Calculated properties

crystal & case & functional & remark & result \\
\hline
non-crystalline HfO2 & reaction Hf-O + HCl → Hf-Cl + H-O of one molecule with one Hf-O bond, FS of the reaction at a single 2.21 Å bond chosen for low ETS, 7 O around the attacked Hf and 3 Hf around the leaving O, its other bonds at 93° and 122° to this one & r²SCAN+rVV10 & a learned potential made the glass; other bonds change too; the molecule falls apart with no barrier; the attacked bond doesn't fully break & distance from the attacked Hf to the leaving O 2.24 Å; distance from the attacked Hf to the molecule's Cl 3.02 Å; distance from the molecule's Cl to the transferred H 1.76 Å; distance from the leaving O to the transferred H 1.01 Å \\
non-crystalline HfSiO4 & reaction Hf-O + H2O → Hf-OH + H-O of one molecule with one Hf-O bond, initial state with the molecule next to one typical site: 2.07 Å bond, target Hf with 6 O neighbors, leaving O with 3 Hf neighbors, angles to the bond 98° and 138° & r²SCAN+rVV10 & a learned potential made the glass; other bonds change too & distance from the attacked Hf to the leaving O 2.08 Å; distance from the attacked Hf to the molecule's O 5.41 Å; distance from the molecule's O to the transferred H 0.99 Å; distance from the leaving O to the transferred H 6.54 Å \\